Simulation summary

compound & symmetry & theory & effective mass of electrons in the (001) plane [m0] \\
\hline
rhombohedral Fe1 O8 Se2 Tl1 & No. 148 & r2SCAN+U & 8.5 \\